Computed values

At the r2SCAN+rVV10 level, Ag3 Nb1 Se4 in P4̄3m shows an EFG Vzz (Ag) of -4.22 ×10²¹ V/m², a (Vxx − Vyy)/Vzz at the Ag site of 0.00, an EFG Vzz (Nb) of 0.00 ×10²¹ V/m², an EFG Vzz (Se) of -4.07 ×10²¹ V/m² and a (Vxx − Vyy)/Vzz at the Se site of 0.00.

At the DFT-r2SCAN level, Ta2WB2 in P4/mbm shows an EFG Vzz (Ta) of -11.7 ×10²¹ V/m², a (Vxx − Vyy)/Vzz at the Ta site of 0.27, an unsigned quadrupole coupling constant (QCC) of Ta of 895 MHz, a highest pure quadrupole resonance frequency of tantalum of 190 MHz, an EFG Vzz (W) of 2.09 ×10²¹ V/m² and a (Vxx − Vyy)/Vzz at the W site of 0.00.

At the DFT-r2SCAN level, Ca4 Ge1 N8 Sn3 in R3̄m shows an EFG Vzz (Sn) of 2.13 ×10²¹ V/m², a (Vxx − Vyy)/Vzz at the Sn site of 0.09, an EFG Vzz (Ge) of 1.15 ×10²¹ V/m², a (Vxx − Vyy)/Vzz at the Ge site of 0.00, an unsigned quadrupole coupling constant (QCC) of Ge of 5.45 MHz and a highest pure quadrupole resonance frequency of germanium of 0.908 MHz.

According to r2SCAN+U+rVV10, Tl2MnSnCl6 in R-3 has an EFG Vzz (Tl) of 5.52 ×10²¹ V/m², a (Vxx − Vyy)/Vzz at the Tl site of 0.00, an EFG Vzz (Mn) of 0.33 ×10²¹ V/m², a (Vxx − Vyy)/Vzz at the Mn site of 0.01, an unsigned quadrupole coupling constant (QCC) of Mn of 2.65 MHz and a highest pure quadrupole resonance frequency of manganese of 0.796 MHz.

At the r2SCAN+rVV10 level, Ba1 Mg1 Pd1 Sr1 in R3m shows an EFG Vzz (Pd) of 1.95 ×10²¹ V/m², a (Vxx − Vyy)/Vzz at the Pd site of 0.00, an unsigned quadrupole coupling constant (QCC) of Pd of 31.2 MHz and a highest pure quadrupole resonance frequency of palladium of 9.35 MHz.

According to DFT-r2SCAN, TiPd6Al in P4/mmm has an EFG Vzz (Ti) of 0.01 ×10²¹ V/m² and an EFG Vzz (Al) of 0.03 ×10²¹ V/m².

At the DFT-r2SCAN level, MnRhPdIn in I-4m2 shows an EFG Vzz (Mn) of -1.13 ×10²¹ V/m², a (Vxx − Vyy)/Vzz at the Mn site of 0.00, an unsigned quadrupole coupling constant (QCC) of Mn of 9.03 MHz, a highest pure quadrupole resonance frequency of manganese of 2.71 MHz, an EFG Vzz (Rh) of 3.68 ×10²¹ V/m² and a (Vxx − Vyy)/Vzz at the Rh site of 0.00.

According to DFT-r2SCAN, K1 Li1 Mn1 Se2 in I4̄m2 has an EFG Vzz (Se) of 6.79 ×10²¹ V/m² and a (Vxx − Vyy)/Vzz at the Se site of 0.73.

According to DFT-r2SCAN, Ag17 Ba1 Ca1 in R3m has an EFG Vzz (Ba) of 2.42 ×10²¹ V/m², a (Vxx − Vyy)/Vzz at the Ba site of 0.00, an unsigned quadrupole coupling constant (QCC) of Ba of 13.8 MHz, a highest pure quadrupole resonance frequency of barium of 6.91 MHz, an EFG Vzz (Ca) of 0.60 ×10²¹ V/m² and a (Vxx − Vyy)/Vzz at the Ca site of 0.00.

At the r2SCAN+rVV10 level, Ag1 Au1 In2 S4 in I4̄2m shows an EFG Vzz (Ag) of -3.75 ×10²¹ V/m², a (Vxx − Vyy)/Vzz at the Ag site of 0.00, an EFG Vzz (In) of 2.23 ×10²¹ V/m², a (Vxx − Vyy)/Vzz at the In site of 0.00, an unsigned quadrupole coupling constant (QCC) of In of 41.7 MHz and a highest pure quadrupole resonance frequency of indium of 6.95 MHz.

At the DFT-r2SCAN level, Y2NiIr3 in R-3m shows an EFG Vzz (Y) of -0.66 ×10²¹ V/m², a (Vxx − Vyy)/Vzz at the Y site of 0.00, an EFG Vzz (Ni) of -0.93 ×10²¹ V/m², a (Vxx − Vyy)/Vzz at the Ni site of 0.00, an unsigned quadrupole coupling constant (QCC) of Ni of 3.63 MHz and a highest pure quadrupole resonance frequency of nickel of 1.81 MHz.

According to DFT-r2SCAN, Ag1 O8 Se2 Zn1 in C2/m has an EFG Vzz (Se) of 0.61 ×10²¹ V/m² and a (Vxx − Vyy)/Vzz at the Se site of 1.